Relaxed structures from a DFT study of the gas-phase ligand exchange Hf(N(CH3)2)3Cp + SiH2Cl2 → Hf(N(CH3)2)2CpCl + SiH2ClN(CH3)2

They can include metastable forms and fragments. Learned potentials proposed many of the starting structures.

The reactants' complex (11 C, 2 Cl, 25 H, 1 Hf, 3 N and 1 Si atoms, singlet), relaxed in ωB97X-D3(BJ):
43
pbc="F F F"
Hf -0.062 0.067 0.458
C 1.931 -1.736 1.745
H 2.202 -1.59 2.809
H 0.974 -2.283 1.714
H 2.699 -2.396 1.296
N 1.831 -0.469 1.037
C 3.082 0.259 1.11
H 3.024 1.202 0.551
H 3.914 -0.338 0.684
H 3.358 0.5 2.156
C 0.427 0.477 -2.513
H 1.4 0.163 -2.103
H -0.138 -0.423 -2.786
H 0.607 1.096 -3.406
N -0.333 1.247 -1.498
C -1.701 1.49 -1.981
H -2.256 0.538 -1.985
H -2.213 2.204 -1.325
H -1.686 1.911 -2.997
C -1.78 -2.399 -0.69
H -1.772 -3.424 -0.267
H -2.022 -2.503 -1.768
H -2.61 -1.853 -0.223
N -0.511 -1.728 -0.49
C 0.543 -2.509 -1.12
H 0.368 -2.638 -2.208
H 0.605 -3.526 -0.684
H 1.524 -2.03 -0.991
C -0.848 1.472 2.389
H -0.202 2.291 2.705
C -0.778 0.128 2.828
H -0.072 -0.272 3.555
C -1.769 -0.614 2.129
H -1.962 -1.681 2.234
C -2.46 0.283 1.273
H -3.286 0.032 0.608
C -1.887 1.566 1.428
H -2.191 2.478 0.919
Cl -0.064 4.151 0.228
Si 0.693 2.671 -1.017
H 0.981 1.806 0.334
H 2.14 2.583 -1.301
Cl 0.301 3.797 -2.837
